Calculated properties

Calculations on a film of Cu(111) on GaF3(0001), coincidence cell 3 with r²SCAN+rVV10 with HSE06 band edges (remark: this method failed a lab check: a barrier's change between two metals on one substrate) yield a φBn of 2.13 eV and a φBp of 5.63 eV.
Calculations on Fm-3m Ag(111) on Im-3 CoSb3(110) with r²SCAN+rVV10 with HSE06 band edges (remark: this method failed a lab check: a barrier's change between two metals on one substrate) yield a φBn of 0.706 eV and a φBp of 0.0885 eV.
Calculations on Im-3m Fe(100) on P63/m Si3N4(10-10) with r²SCAN+rVV10 with HSE06 band edges (remark: this method failed a lab check: a barrier's change between two metals on one substrate) yield a φBn of 3.65 eV and a φBp of 2.14 eV.
Calculations on a film of HoRh(110) on 4H SiC(10-10) with r²SCAN+rVV10 with HSE06 band edges (remark: this method failed a lab check: a barrier's change between two metals on one substrate; 4f levels left out) yield a φBn of 1.69 eV and a φBp of 1.45 eV.
With r²SCAN with hybrid band edges, we obtain for ScTaO4 on a GaN substrate (remark: a learned potential made the glass; this method failed a lab check: barrier for electrons) a conduction band offset ΔEc (positive if lower in the semiconductor) of 1.58 eV.
With r²SCAN+rVV10 with HSE06 band edges, we obtain for a film of Pt(111) on MgBr2(0001) (remark: this method failed a lab check: a barrier's change between two metals on one substrate) a φBn of 2.50 eV and a φBp of 2.96 eV.
With r²SCAN+rVV10 with HSE06 band edges, we obtain for Fm-3m TiN(100) on P-62m CaAgP(10-10) (remark: this method failed a lab check: a barrier's change between two metals on one substrate) a φBn of 0.156 eV and a φBp of -0.0140 eV.
With r²SCAN+rVV10 with HSE06 band edges, we obtain for Td-MoTe2/GaTe monolayer (remark: this method failed a lab check: a barrier's change between two contacts, against spectra) a φBn of 1.25 eV and a φBp of 0.874 eV.